Calculated properties

At the DFT-r2SCAN level, a neutral sulfur monovacancy (next to 3 Cr and 1 Cu) in Cr4 Cu1 S8 Zn1 (space group No. 119) (relative to the pure elements, supercell of 28 atoms) shows an E_form of 2.3 eV. At the DFT-HSE06 level, a neutral N vacancy in Ca4Pd2N (space group I4/mmm) (35-atom cell, from the pure elements) (remark: doubtful: it includes the strain energy of another functional's geometry) shows an E_form of 1.4 eV. According to r²SCAN+SOC, a neutral La vacancy in LaRhGa5 (space group P4/mmm) (28-atom cell, from the pure elements) (remark: doubtful: it includes the strain energy of another functional's geometry) has an E_form of 3.5 eV. At the r²SCAN+rVV10 level, a neutral nickel monovacancy in Cu1 Ni1 Sn2 (space group No. 51) (relative to the pure elements, supercell of 32 atoms) shows an E_form of 0.4 eV. According to MACE-MPA-0 (machine-learned potential), neutral sulfur on the tellurium site (site 1 of 2) in As3 S1 Te4 Y8 (space group No. 166) (relative to the pure elements, supercell of 32 atoms) has an E_form of -0.5 eV. According to r²SCAN+SOC, a neutral scandium monovacancy in Sc2 Se1 (space group No. 164) (Se-rich case, periodic cell with 27 atoms) (remark: doubtful: it includes the strain energy of another functional's geometry) has an E_form of 0.1 eV. At the DFT-PBEsol level, a neutral H interstitial in TiNb2WAl12 (space group Cmm2) (48-atom cell, from the pure elements) shows an E_form of 0.4 eV. According to DFT-HSE06, a neutral Zn vacancy (site 2 of 5) in RhZn15 (space group P312) (48-atom cell, Rh-rich) (remark: doubtful: it includes the strain energy of another functional's geometry) has an E_form of 0.0 eV. According to optB88-vdW, a neutral hafnium monovacancy in Fe1 Hf2 V3 (space group No. 166) (relative to the pure elements, supercell of 24 atoms) (remark: doubtful: it includes the strain energy of another functional's geometry) has an E_form of 4.7 eV. According to SevenNet-l3i5 (machine-learned potential), neutral interstitial copper in Ag1 S1 Tl1 (space group No. 62) (relative to the pure elements, supercell of 24 atoms) (remark: doubtful: it relaxed to a cell whose proportions differ from the given one's by over 8%) has an E_form of 0.4 eV. According to BEEF-vdW, a neutral Ga vacancy (site 1 of 3) in Ba2PdAu3Ga4 (space group P-4m2) (30-atom cell, from the pure elements) (remark: doubtful: it includes the strain energy of another functional's geometry) has an E_form of 0.6 eV. At the r²SCAN+D4 level, a neutral As-on-P antisite (site 3 of 4) in InGa3P2As2 (space group R3m) (48-atom cell, from the pure elements) (remark: doubtful: it includes the strain energy of another functional's geometry) shows an E_form of 0.0 eV. According to AM05, a neutral arsenic monovacancy (site 3 of 4) in Al3 As4 Ga4 P3 (space group No. 160) (relative to the pure elements, supercell of 42 atoms) (remark: doubtful: it includes the strain energy of another functional's geometry) has an E_form of 3.6 eV. According to DFT-r2SCAN, the neutral tellurium self-interstitial in Cd5 Se6 Te2 Zn3 (space group No. 160) (relative to the pure elements, supercell of 48 atoms) has an E_form of 1.6 eV. At the DFT-PBEsol level, a neutral lanthanum monovacancy (next to 2 Po and 4 Te) in La4 Po1 Te3 (space group No. 221) (relative to the pure elements, supercell of 32 atoms) (remark: doubtful) shows an E_form of 1.6 eV. At the DFT-r2SCAN level, a neutral calcium monovacancy (11-fold site) in Ag3 Bi8 Ca4 (space group No. 115) (relative to the pure elements, supercell of 30 atoms) (remark: doubtful: it includes the strain energy of another functional's geometry) shows an E_form of 2.2 eV. According to DFT-HSE06, a neutral N vacancy (next to 6 Hf) in Hf6TiN7 (space group R-3) (28-atom cell, from the pure elements) (remark: doubtful: it includes the strain energy of another functional's geometry) has an E_form of 3.3 eV. According to WC, a neutral oxygen monovacancy (next to 2 H) in Ca1 H4 O6 Se1 (space group No. 15) (relative to the pure elements, supercell of 24 atoms) (remark: doubtful: it includes the strain energy of another functional's geometry) has an E_form of 3.5 eV. According to PBEsol+D3, a neutral indium monovacancy (next to 1 As, 2 P and 1 Sb) in As1 In8 P6 Sb1 (space group No. 38) (relative to the pure elements, supercell of 32 atoms) (remark: doubtful: it includes the strain energy of another functional's geometry) has an E_form of 2.4 eV. At the BLYP level, a neutral Se-on-Au antisite in KNaAu2Se2 (space group Amm2) (24-atom cell, from the pure elements) (remark: doubtful: it includes the strain energy of another functional's geometry) shows an E_form of 1.2 eV. According to r²SCAN+SOC, a neutral iridium monovacancy in Ir1 Mg1 Rh1 Ti1 (space group No. 216) (relative to the pure elements, supercell of 32 atoms) (remark: doubtful: it includes the strain energy of another functional's geometry) has an E_form of 2.9 eV. According to OFR2, neutral interstitial fluorine in Ir1 O6 Sc2 (space group No. 136) (relative to the pure elements, supercell of 36 atoms) (remark: doubtful: it includes the strain energy of another functional's geometry) has an E_form of -0.8 eV. According to DFT-r2SCAN, a neutral magnesium monovacancy (site 1 of 2) in Cd1 Mg2 O4 Zn1 (space group No. 123) (relative to the pure elements, supercell of 32 atoms) has an E_form of 7.8 eV. At the DFT-PBEsol level, a neutral gallium monovacancy in Co1 Fe1 Ga2 (space group No. 123) (relative to the pure elements, supercell of 32 atoms) shows an E_form of 2.5 eV.